crystal; space group; theory; average Bader volume per La atom [Å³]; average Bader volume per Co atom [Å³]; average Bader volume per B atom [Å³]
LaCo2B2; I4/mmm; r²SCAN; 20.4; 11.4; 11.3